Cu native-oxide surrogate, Cu₂O(100) with 5.6 bridging OH per square nanometer, reaction Hf(NMe2)4 → Hf(NMe2)3* + NMe2* (Hf(NMe2)4 = tetrakis(dimethylamido)hafnium) at a full inhibitor layer of aniline (bound by aniline + OH* → C6H6N* + H2O; 4.2 per nm²), slab cell with a surface area of 1.43 nm² / optB88-vdW//r2SCAN+rVV10 (remark: not checked against measurements; from a constrained structure, not a true saddle) / E_TS relative to the separated reactants 4.61 eV / activation energy from the adsorbed state 5.54 eV
amorphous Si3N4 with 4.3 NH2 and 4.3 NH per nm², reaction N-H* + HfCl4 → N-HfCl3* + HCl at a full inhibitor layer of pivalic acid (bound by tBuCOOH + NH2* → C5H9O2* + NH3; 3.4 per nm²), less one molecule per cell,, 1.16 nm² cell / HSE06-D3(BJ)//r2SCAN+rVV10 (remark: not checked against measurements; from a constrained structure, not a true saddle; its edge-sharing tetrahedra may be unusually reactive; one patch of a glass that a learned potential made; the slab has a lower form; the true top may be higher) / E_TS relative to the separated reactants 0.31 eV / activation energy from the adsorbed state 1.78 eV / ΔE‡ shift of the TS level by the inhibitor (inhibited − uninhibited, best site on each) 1.80 eV
bare ruthenium(0001), reaction [C6H13S]* + HfCl4 → Cl* + [C6H13S]HfCl3 at a full inhibitor layer of hexanethiol (bound by HexSH → C6H13S* + ½ H2; 5.7 per nm²), slab cell with a surface area of 1.57 nm² / optB88-vdW//r2SCAN+rVV10 (remark: not checked against measurements; from a constrained structure, not a true saddle; the top may be a constrained point on the way into the layer) / E_TS relative to the separated reactants 2.48 eV
bare molybdenum(110), reaction Ru(tmm)(CO)3 → Ru(tmm)(CO)2* + CO* (Ru(tmm)(CO)3 = tricarbonyl(trimethylenemethane)ruthenium) at a full inhibitor layer of (dimethylamino)trimethylsilane (bound by SiMe3(NMe2) → SiC5H14N* + ½ H2; 2.0 per nm²), less one molecule per cell,, slab cell with a surface area of 1.54 nm² / rev-vdW-DF2//r2SCAN+rVV10 (remark: not checked against measurements; from a constrained structure, not a true saddle) / E_TS relative to the separated reactants -4.59 eV / activation energy from the adsorbed state 0.46 eV / ΔE‡ shift of the TS level by the inhibitor (inhibited − uninhibited, best site on each) 0.17 eV
non-crystalline SiO₂ with 4.1 surface OH groups per square nanometer, reaction O-H* + Ru(acac)3 → O-Ru(acac)2* + Hacac (Ru(acac)3 = tris(acetylacetonato)ruthenium) at a full inhibitor layer of bis(dimethylamino)dimethylsilane (bound by SiMe2(NMe2)2 + H* → SiC4H12N* + C2H7N; 2.1 per nm²), slab cell with a surface area of 1.45 nm² / rev-vdW-DF2//r2SCAN+rVV10 (remark: not checked against measurements; one patch of a glass that a learned potential made; the slab has a lower form) / E_TS relative to the separated reactants 2.57 eV / adsorbed-product state energy with respect to the isolated reactants 1.94 eV / net reaction energy with reactants and products at infinite separation 1.65 eV
bare W(110), reaction MoCp2H2 → C10H11Mo* + H* (by C-H scission; MoCp2H2 = bis(cyclopentadienyl)dihydridomolybdenum) at a full inhibitor layer of bis(dimethylamino)dimethylsilane (bound by SiMe2(NMe2)2 → SiC4H12N* + C2H6N*; 1.3 per nm²), 1.48 nm² cell / optB88-vdW//r2SCAN+rVV10 (remark: not checked against measurements; an unconfirmed saddle; other bonds change too; the inhibitors move aside, over an unknown barrier; the top may be a constrained point on the way into the layer) / E_TS relative to the separated reactants 0.43 eV / activation energy from the adsorbed state 1.24 eV
amorphous Hf2Si2O5N2, reaction Si-O + HF → Si-F + H-O of one molecule with one Si-O bond, lowest found in a search over such bonds / r2SCAN+rVV10 (remark: barely checked against measurements; a learned potential made the glass; probably about 0.2 eV too low, to judge by coupled cluster on molecules; the search is unsure in glasses with a metal; the molecule may have easier ways to react; the attacked bond doesn't fully break) / energy of the transition state with respect to the separated reactants (free molecule and glass) -0.52 eV
amorphous MgSiO3, reaction Mg-O + H2O → Mg-OH + H-O of one molecule with one Mg-O bond, at one 1.99 Å bond picked as typical, with the attacked Mg bonded to 5 O, and the leaving O to 1 Si and 2 Mg at angles of 121° and 145° to the bond / rev-vdW-DF2 on r2SCAN+rVV10 geometries (remark: barely checked against measurements; a learned potential made the glass; other bonds change too; probably about 0.2 eV too low, to judge by coupled cluster on molecules; the search is unsure in glasses with a metal; the attacked bond doesn't fully break; the product is barely a minimum) / energy of the transition state with respect to the separated reactants (free molecule and glass) 0.64 eV
clean TiN(100) surface, reaction [C5H4N]* + MoCl5 → Cl* + [C5H4N]MoCl4* at a full inhibitor layer of pyridine (bound by pyridine → C5H4N* + ½ H2; 4.5 per nm²), slab cell with a surface area of 1.78 nm² / rev-vdW-DF2//r2SCAN+rVV10 (remark: not checked against measurements; a structure isn't fully relaxed; from a constrained structure, not a true saddle) / E_TS relative to the separated reactants 1.93 eV
hydrogenated amorphous SiC with 42 atomic percent hydrogen (simulated as Si₄₀C₄₄H₆₀), reaction Si-H + HCl → Si-Cl + H2 of one molecule with one Si-H bond, for one representative 1.48 Å bond, attacked Si with Si–H 1.48 Å and Si–C 1.85, 1.87 and 1.89 Å, leaving H bonded to 1 Si / rev-vdW-DF2 on r2SCAN+rVV10 geometries (remark: barely checked against measurements; the glass is a bond-switching model; probably about 0.2 eV too low, to judge by coupled cluster on molecules) / energy of the transition state with respect to the separated reactants (free molecule and glass) 1.64 eV / E_act with respect to the molecule's most favorable state next to the bond 1.53 eV
non-crystalline TiO₂ with 4.1 surface OH groups per square nanometer, reaction O-[C5H13O2Si]* + HfCl4 → O-HfCl3* + [C5H13O2Si]Cl* at a full inhibitor layer of trimethoxy(propyl)silane (bound by Si(nPr)(OMe)3 + H* → SiC5H13O2* + CH4O; 2.0 per nm²), less one molecule per cell,, slab cell with a surface area of 1.46 nm² / rev-vdW-DF2//r2SCAN+rVV10 (remark: not checked against measurements; one patch of a glass that a learned potential made) / E_TS relative to the separated reactants -0.21 eV / activation energy from the adsorbed state 1.29 eV
amorphous Si₂N₂O network, reaction Si-O + H2O → Si-OH + H-O of one molecule with one Si-O bond, single typical site: bond length 1.64 Å, Si under attack with 1 O and 3 N neighbors, departing O with 2 Si neighbors and a bond angle of 128° / r2SCAN on r2SCAN+rVV10 geometries (remark: barely checked against measurements; a learned potential made the glass; probably about 0.2 eV too low, to judge by coupled cluster on molecules; the attacked bond doesn't fully break) / energy of the transition state with respect to the separated reactants (free molecule and glass) 2.61 eV / E_act with respect to the molecule's most favorable state next to the bond 2.56 eV